First-principles data

orthorhombic Ni8Al2Si (Cmmm, no. 65) | DFT (r2SCAN) | shear modulus 103 GPa | elastic modulus (E) 267 GPa
monoclinic BaV4O10 (C2/m, no. 12) | DFT (r2SCAN) | density 4.27 g/cm³ | decomposition energy (negative if stable) 23 meV atom⁻¹ | E_coh 6.02 eV atom⁻¹